Computed values

At the r2SCAN+rVV10 level, an unsupported 8-cation-layer Hf₀.₅Zr₀.₅O₂ (112) slab cleaved from the tetragonal P42/nmc phase (indexed on a 3.6 × 3.6 × 5.2 Å cell, Hf and Zr in alternate planes, with 3 HF taken up on each face per 37 Å² cell) (remark: not checked against measurements; it may have no barrier to the lower form; sensitive to the arrangement of H; only metastable; the k-mesh can miss a band edge) shows an electron affinity (from the bulk band edge, mean of both faces) of 2.40 eV.